DFT results

With RPBE, we obtain for the bcc Mo(110) / 7 atomic planes of N-terminated WC-type TaN(0001) / bcc Mo(110) junction (listed from the bottom up, matched at 15:14:15 surface cells, strained by up to 0.9%, close-packed rows parallel) (remark: the same calculation in r2SCAN missed its lab check; an idealized interface) a Wad between the TaN and the upper Mo of 4.18 J m-2.
Calculations on the coincidence interface of Al3Sc(111) with Ta-terminated WC-type TaN(0001) (surface cell ratio 1:4, misorientation 0°, ε1 = -1.6% and ε2 = -1.6% in TaN) with RPBE (remark: the same calculation in r2SCAN missed its lab check; an idealized interface) yield a work of adhesion of the interface of 3.76 J m-2.
With RPBE, we obtain for the coincidence interface of B20 CoSi(001) with TiN(001) (surface cell ratio 4:9, misorientation 0°, ε1 = -2.4% and ε2 = -2.4% in TiN) (remark: the same calculation in r2SCAN missed its lab check; an idealized interface; the interface was relaxed in a higher electronic state; its electronic or magnetic state is unsure) a work of adhesion of the interface of 0.73 J m-2.
Calculations on the CsCl-type RhAl(110) / CsCl-type IrAl(110) junction (listed from the bottom up, strained by up to 0.3%, close-packed rows parallel) with DFT-r2SCAN (remark: this method missed its lab check; an idealized interface) yield a work of adhesion between RhAl (bottom) and IrAl (top) of 4.12 J m-2.